Simulation summary

According to r²SCAN+rVV10, the (110) surface of HgCd2 in I4/mmm has a surface energy per unit area of 0.52 J/m2.
At the r2SCAN meta-GGA level, the (2 1 1) facet of ullmannite-type IrSbSe in No. 198 (remark: may be polar) shows a surface energy per unit area of 1.46 J/m2.
At the r2SCAN meta-GGA level, the (1 0 0) facet of tetragonal O4PtTi in No. 109 shows a surface energy per unit area of 1.22 J/m2.
According to r2SCAN meta-GGA, the (1 2 1) facet of orthorhombic InNi3Sb2Y3 in No. 44 (no spin) has a surface energy per unit area of 1.27 J/m2.
At the r2SCAN meta-GGA level, the (0 0 1) facet of tetragonal AsCu2NaSe4 in No. 121 shows a surface energy per unit area of 0.31 J/m2.
At the r²SCAN+rVV10 level, the (2 1 0) facet of elpasolite BiCs2F6K shows a surface energy per unit area of 0.33 J/m2.
At the r2SCAN meta-GGA level, the (1 1 1) facet of baddeleyite-type NOTa shows a surface energy per unit area of 1.57 J/m2.
According to r2SCAN meta-GGA, the (0 1 0) facet of orthorhombic Cu2GeTe3 in No. 62 has a surface energy per unit area of 0.19 J/m2.
At the r²SCAN+rVV10 level, the (2 1 1) facet of tetragonal ordered In0.2Al0.8P in No. 82 shows a surface energy per unit area of 1.32 J/m2.
According to r²SCAN+rVV10, the (1 1 0) facet of orthorhombic KP2PdRb in No. 63 has a surface energy per unit area of 0.38 J/m2.
According to r2SCAN meta-GGA, the (0001) facet of hexagonal GeOsSc in No. 189 has a surface energy per unit area of 2.17 J/m2.
According to DFT (PBEsol), the (001) surface of Sc4SiPS2 in I4/mmm has a surface energy per unit area of 0.87 J/m2.
At the r2SCAN meta-GGA level, the (1 1 0) facet of tetragonal B2GeMo4V in No. 140 shows a surface energy per unit area of 3.00 J/m2.
According to r²SCAN+rVV10, the (0 1 0) facet of orthorhombic BeF4V in No. 63 has a surface energy per unit area of 0.79 J/m2.
At the r2SCAN meta-GGA level, the (10-11) facet of rhombohedral B6ScTi2 in No. 166 shows a surface energy per unit area of 3.41 J/m2.
At the r2SCAN meta-GGA level, the (0 0 1) facet of monoclinic BrF5Sr in No. 11 shows a surface energy per unit area of 0.20 J/m2.